Simulation summary

With DFT (r2SCAN), we obtain for Ti4PbC3 in R-3m a mass per unit volume of 7.06 g cm⁻³, a signed distance to the hull of all other phases (positive above) of 12 meV atom⁻¹, a cohesive energy (E_coh) of 6.39 eV/atom and a total density of states (TDOS) at E_F of 0.34 per eV per atom. Calculations on Cu2Nb2Se3S in P2_12_12_1 with hybrid DFT (HSE06) yield a calculated direct gap E_g^dir of 0.61 eV and a calculated band gap with SOC of 0.29 eV.